Calculated properties

We ran r2SCAN on Ru at the Σ11 (113)[1-10] symmetric tilt grain boundary in bcc Mo (substituting on the most open Mo site, one solute atom per 0.99 nm²) (remark: this method missed its lab check) and found that its segregation energy from a substitutional site in bulk Mo (negative if bound) is -0.33 eV.